Simulation summary

With HSE06 on r2SCAN+rVV10 geometries, we obtain for antipolar orthorhombic (Pbca) HfO2 with Al on 12.5% of the cation sites and compensating vacancies on 3.12% of the O sites, with the dopants filling adjacent cation planes in turn, normal to the polar phase's b axis (stress-free, Hf28Al4O62 cell) (remark: not checked against measurements) an E$_{HOMO}$ − E$_{HOMO}$(polar Pca2_1 phase), anion-aligned of 0.15 eV and an anion-aligned conduction band edge, with the polar Pca21 phase's conduction band edge as zero of 0.13 eV. With r2SCAN-D4//PBE0-D3(BJ), we obtain for the gas-phase reaction Sn(iBu)4 → SnH(iBu)3 + Me2C=CH2 (remark: not checked against measurements) a ΔH$_{rxn}$ at 298 K of 90.4 kJ/mol. Calculations on an O atom (bonded to 2 In and 1 Ga; 3.00 Å from the defect) at an O vacancy holding one H (charge -1; as H on metal; the missing O was bonded to 2 In and 2 Ga; nearest metals Ga at 1.8 Å, Ga at 2.2 Å, In at 2.3 Å, In at 2.3 Å and Ga at 3.4 Å) in a-In–Ga–Zn–O with cation ratio In:Ga:Zn = 4:1:1 with r²SCAN (remark: such values missed their lab check; a learned potential made the glass; the structure isn't a minimum in HSE06; it may ionize in a larger cell; metals trap two of the electrons, and in HSE06 such forms are almost never as stable as charge +1) yield a ¹⁷O C_Q of 4.02 MHz and a η$_Q$ of 0.16. With LAK on r2SCAN geometries, we obtain for an O atom (bonded to 2 In and 2 Zn; 3.03 Å from the defect) at an O vacancy holding two H (charge +2; as one H on metal and a hydroxyl; the missing O was bonded to 2 In and 2 Zn; nearest metals Zn at 1.9 Å, In at 2.2 Å, In at 2.2 Å, Zn at 2.6 Å and Zn at 3.5 Å) in a-In–Ga–Zn–O with cation ratio In:Ga:Zn = 2:1:1 (remark: such values missed their lab check; a learned potential made the glass) a ¹⁷O C_Q of 1.15 MHz. With transition-state theory on r2SCAN+rVV10, we obtain for the reaction C5H4N* + H2O → pyridine + OH* at a full inhibitor layer of pyridine (bound by pyridine → C5H4N* + ½ H2; 4.7 per nm²) on clean Cu(111) surface (cell footprint 1.48 nm², gas pressure set to 10 Pa) (remark: this method missed its lab check on layers' densities and losses; a higher saddle may lie on the way) a log10(net TOF / s⁻¹) at 150 °C, without competing reactions of -6.6, a log10(net TOF / s⁻¹) at 250 °C, without competing reactions of -5.2, a log10(net TOF / s⁻¹) at 350 °C, without competing reactions of -4.2 and a log10(net TOF / s⁻¹) at 450 °C, without competing reactions of -3.5. With rev-vdW-DF2, we obtain for CH3CH2CHC adsorbed on N/Ti-terminated TiN(100) (remark: this method missed its lab check) a formation energy relative to CH$_4$(g) and H$_2$(g) of 4.30 eV. With transition-state theory on optB88-vdW//r2SCAN+rVV10, we obtain for the reaction [C4H7O2]* + MoCl5 → Cl* + [C4H7O2]MoCl4* at a full inhibitor layer of butanoic acid (bound by nPrCOOH + OH* → C4H7O2* + H2O; 4.5 per nm²) on a-Al$_2$O$_3$ with a surface OH coverage of 7.2 per nm² (cell footprint 1.11 nm², gas pressure set to 10 Pa) (remark: not checked against measurements; from a constrained structure, not a true saddle; in the adsorbed product the ligand only bridges to the surface; one patch of a glass that a learned potential made; the constraint may raise the top; the product can fall back, so it assumes a further step that takes 1 s; the slab has a lower form; with estimated vibrations) a log10(net TOF / s⁻¹) at 250 °C, without competing reactions of -8.2, a log10(net TOF / s⁻¹) at 400 °C, without competing reactions of -9.9 and a log10(net TOF / s⁻¹) at 550 °C, without competing reactions of -10.9. Calculations on the gas-phase dissociative electron attachment e⁻ + GeCl3(O2CH) → GeCl2(O2CH) + Cl⁻ with PBE0-D3(BJ)//ωB97X-D3(BJ) (remark: not checked against measurements) yield a thermochemical threshold at 0 K of 0.19 eV. Calculations on gaseous Cu(hfac)(C2Me2) (C2Me2: 2-butyne, hfac: hexafluoroacetylacetonato) with PBE0-D3(BJ) yield a magnitude of the dipole moment of 4.60 D, a HOMO energy, E$_{HOMO}$ of -7.18 eV, a calculated HOMO–LUMO gap of 4.89 eV, a zero-point energy (ZPE) of 403.0 kJ/mol, a standard molar entropy at 298 K of 597 J/(mol K) and a harmonic wavenumber of the most intense infrared absorption of 1192 1/cm. With PBEsol, we obtain for P42/nmc-phase HfO$_2$ (tetragonal) (ε$_{xx}$ = ε$_{yy}$ = +1% referred to the polar phase's (001) plane, this phase's own lowest-energy orientation) (remark: the same calculation in r2SCAN+rVV10 missed its lab check) a relative energy (polar Pca2_1 film = 0) of 81.9 meV per formula unit. Calculations on the isolated neutral Br–Ru diatomic system (ΔE = E$_{pair}$ − ΣE_atom, lowest electronic state identified) with scalar-relativistic r2SCAN (remark: not checked against measurements) yield a pair interaction energy at an interatomic distance of 0.7 Å of 731.5 eV, a pair interaction energy at an interatomic distance of 0.8 Å of 453.9 eV, a pair interaction energy at an interatomic distance of 0.9 Å of 286.1 eV, a pair interaction energy at an interatomic distance of 1 Å of 179.5 eV, a pair interaction energy at an interatomic distance of 1.1 Å of 111.8 eV and a pair interaction energy at an interatomic distance of 1.2 Å of 70.01 eV. Calculations on gaseous Ir(dmae)2 (name: bis(2-dimethylaminoethoxo)iridium) with binary-encounter-Bethe (BEB) theory on Hartree-Fock orbitals with an ωB97M-V threshold (remark: not checked against measurements; its ionization threshold is unsure; Hartree-Fock's electronic state may differ from DFT's) yield an electron-impact total ionization cross section (TICS) at 8 eV of 0.308 Å², an electron-impact total ionization cross section (TICS) at 10 eV of 0.960 Å², an electron-impact total ionization cross section (TICS) at 12 eV of 2.25 Å², an electron-impact total ionization cross section (TICS) at 15 eV of 5.05 Å², an electron-impact total ionization cross section (TICS) at 20 eV of 11.9 Å² and an electron-impact total ionization cross section (TICS) at 30 eV of 22.7 Å². Calculations on the gas-phase reaction [Ca(OMe)2]2 → 2 Ca(OMe)2 with CCSD(T)//PBE0-D3(BJ) (remark: not checked against measurements) yield a ΔH$_{diss}$ at 298 K of 244.8 kJ/mol. Calculations on Rh vacancy hopping along the symmetric Σ3 (112)[1$\bar{1}$0] tilt boundary in CsCl-structure RhAl with RPBE (remark: not checked against measurements) yield a migration barrier E$_m$, [1$\bar{1}$0] direction of 2.58 eV, a migration barrier E$_m$, [11$\bar{1}$] direction of 3.17 eV, a minimum migration barrier over directions, relative to the bulk value of -0.61 eV and a migration barrier in the easiest direction minus the bulk's, plus the segregation energy of -0.74 eV. With ωB97M-V//ωB97X-D3(BJ), we obtain for gaseous Co(CO)2(N2) (name: dicarbonyl(dinitrogen)cobalt) (remark: not checked against measurements) an adiabatic ionization energy of 6.50 eV. Calculations on a Mg-for-Zn substitution neighboring interstitial F in monoclinic GaInO$_4$Zn in P2/m, No. 10 (Ga and Zn ordered in rows, charge 0, spin 1/2, about C1 symmetry, nucleus: O with 1 Ga at 1.88 Å and 2 Zn at 1.97 to 2.02 Å, 2.27 Å from the atom with the most spin) with HSE06 (remark: a lower, rearranged state exists) yield a ¹⁷O isotropic hyperfine coupling constant of -75.0 MHz, an anisotropic part b of the ¹⁷O hyperfine interaction (A∥ = a$_{iso}$ + 2b) of -52.9 MHz, a ¹⁷O NQCC of -4.31 MHz, a quadrupolar asymmetry parameter η$_Q$ of 0.83, a N↑ − N↓ in the atom's Voronoi cell of 0.317 electrons and a s-projected spin magnetization within the atom's PAW sphere of 0.011 electrons.